A substitutional Sn impurity at the Ge site in FeGeY (I4/mmm) (1 in 10) was studied in DFT (PBEsol), where its density of states within about 0.4 eV of the Fermi level equals 0.706 states/eV per atom, its spin polarisation near the Fermi level equals -16.93 %, its net spin moment of the cell equals 2.378 μB and its largest spin moment on one atom equals 0.407 μB.
A neutral Ti-on-Hf antisite in HfTi2N3 (P4/nmm) (48-atom cell) was studied in HSE12, where its density of states within about 0.4 eV of the Fermi level equals 0.295 states/eV per atom.
Hf2RuSi2 (C2/m) was studied in HSE06 hybrid DFT, where its density of states within about 0.4 eV of the Fermi level equals 0.312 states/eV per atom.
A neutral interstitial H atom in Ge3Nb8Si3Ti2 (P1) (32-atom cell) was studied in optB88-vdW, where its density of states within about 0.4 eV of the Fermi level equals 0.633 states/eV per atom.
Cu6O8Sc (Fm-3m) was studied in HISS, where its density of states within about 0.4 eV of the Fermi level equals 0.326 states/eV per atom.
Within DFT-LDA, a substitutional Mn impurity at the Ir site in IrSi2Ti2 (C2/m) (1 in 6) is found to have a density of states within about 0.4 eV of the Fermi level of 0.670 states/eV per atom.
Ag substituting for Po in PoSe3 (Im-3m) (1 in 16) was studied in r2SCAN meta-GGA (remark: doubtful: the k-mesh, or the interpolation on it, may be too coarse), where its density of states within about 0.4 eV of the Fermi level equals 0.435 states/eV per atom.
Within DFT (PBEsol), Ta substituting for Ti in TiV3In2C2 (P3m1) (1 in 4) is found to have a density of states within about 0.4 eV of the Fermi level of 0.611 states/eV per atom.
Neutral antisite As on the Pd sublattice (site 2 of 3) in As3La2PPd4 (P-4m2) (40-atom cell) was studied in OFR2, where its density of states within about 0.4 eV of the Fermi level equals 0.369 states/eV per atom.
Within r2SCAN meta-GGA, a substitutional C impurity at the O site in Al2NiO4 (I4_1/amd) (1 in 16) is found to have a density of states within about 0.4 eV of the Fermi level of 0.029 states/eV per atom, a spin polarisation near the Fermi level of -71.96 %, a net spin moment of the cell of 6 μB and a largest spin moment on one atom of 1.665 μB.
A neutral Ge vacancy in Nb2BGe (P63/mmc) (32-atom cell) was studied in WC (remark: doubtful), where its density of states within about 0.4 eV of the Fermi level equals 0.530 states/eV per atom.
Ge substituting for Sn in Rh2In2Sn (P4/mbm) (1 in 6) was studied in DFT (PBEsol), where its density of states within about 0.4 eV of the Fermi level equals 0.449 states/eV per atom.
Within vdW-DF3-opt1, a neutral Ga vacancy in La2Ir3Ga (R-3m) (24-atom cell) is found to have a density of states within about 0.4 eV of the Fermi level of 0.561 states/eV per atom.
Pb substituting for Sb (4-fold site) in Ba2Cu4GeSb3 (C222) (1 in 9) was studied in r²SCAN+SOC, where its density of states within about 0.4 eV of the Fermi level equals 0.348 states/eV per atom.
Ca substituting for Sr in SrMgInAl2 (Imm2) (1 in 9) was studied in r²SCAN+SOC, where its density of states within about 0.4 eV of the Fermi level equals 0.265 states/eV per atom.
Within r2SCAN meta-GGA, La2RuNi3Si4 (P-4m2) is found to have a density of states within about 0.4 eV of the Fermi level of 0.456 states/eV per atom.
Pb3SSe5Sn2 (C2/m) was studied in HSE06 hybrid DFT, where its density of states within about 0.4 eV of the Fermi level equals 0.167 states/eV per atom.
A substitutional Ta impurity at the Al site (site 5 of 5) in Al3Ti (I4/mmm) (8.33% Ta) was studied in DFT (PBEsol), where its density of states within about 0.4 eV of the Fermi level equals 0.466 states/eV per atom.
A substitutional Re impurity at the Si site (4-fold site) in Pt2Si3 (P6_3/mmc) (1 in 18) was studied in rMS-RPBEl, where its density of states within about 0.4 eV of the Fermi level equals 0.339 states/eV per atom.
Zr2Ag (I4/mmm) was studied in r2SCAN meta-GGA, where its density of states within about 0.4 eV of the Fermi level equals 0.657 states/eV per atom.
Within r2SCAN meta-GGA, a substitutional Si impurity at the Ge site in antiperovskite Ca3GeN (1 in 8) is found to have a density of states within about 0.4 eV of the Fermi level of 0.641 states/eV per atom.
Mn5Si3-type Si3Y5 was studied in HSEsol, where its density of states within about 0.4 eV of the Fermi level equals 0.433 states/eV per atom.
A neutral interstitial H atom in CaLa6Te8 (I4/mmm) (30-atom cell) was studied in r2SCAN meta-GGA (remark: doubtful), where its density of states within about 0.4 eV of the Fermi level equals 0.407 states/eV per atom.
A substitutional Pd impurity at the Al site in FeSi-type AlPt (1 in 16) was studied in HSE06 hybrid DFT, where its density of states within about 0.4 eV of the Fermi level equals 0.278 states/eV per atom.